DFT results

Compound, Symmetry, Theory, Remark, Top optical phonon [cm-1]
AlZnCa4, #123, GGA-PBEsol, without LO-TO splitting, 220
ordered Mg0.5Hg0.5S, #166, GGA-PBEsol, without LO-TO splitting, 381
CaCoNi2Ga4, R-3m, GGA-PBEsol, without LO-TO splitting, 251
Ni2MgSi2, #139, MACE-MPA-0 (machine-learned potential), without LO-TO splitting, 433
Au2NiLa2, #12, PET-OMat-S (machine-learned potential), without LO-TO splitting, 164
Zn4Ni5Ir, #123, PET-OMat-S (machine-learned potential), without LO-TO splitting, 251
Mn2ZnO6, P-31m, r²SCAN, without LO-TO splitting, 653
Ru3NbTa2, #123, PET-MAD-S 1.6 (machine-learned potential), without LO-TO splitting, 177
Al2Ga3InN6, #157, PET-MAD-S 1.6 (machine-learned potential), without LO-TO splitting, 748
InPdPtZr, #216, PET-OMAD-S (machine-learned potential), without LO-TO splitting, 165
Y3ScIn4, P4/mmm, MACE-MPA-0 (machine-learned potential), without LO-TO splitting, 161
NbSr2O4, #139, MACE-MPA-0 (machine-learned potential), without LO-TO splitting, 556
SnInCu, #129, MACE-MPA-0 (machine-learned potential), without LO-TO splitting, 131
ordered In0.2Ga0.8Sb, #82, GGA-PBEsol, without LO-TO splitting, 214
Hg3SnSe4, #121, WC, without LO-TO splitting, 176
CuNi3Co3, #176, EAM (force field), without LO-TO splitting, 309
CaLaYAg, P4mm, GGA-PBEsol, without LO-TO splitting, 153
Hf4C2AsS, #187, GGA-PBEsol, without LO-TO splitting, 585
Mo6NbTaTi, #42, GGA-PBEsol, without LO-TO splitting, 283
Ca2RaAs2, #164, PET-MAD-S 1.6 (machine-learned potential), without LO-TO splitting, 205
Nb2WMo3, Cmmm, GGA-PBEsol, without LO-TO splitting, 266
Zr2V3Ir, P63/mmc, GGA-PBEsol, without LO-TO splitting, 338
Pt3YAs, #107, GGA-PBEsol, without LO-TO splitting, 309
Y5TeSe5, #12, GGA-PBEsol, without LO-TO splitting, 248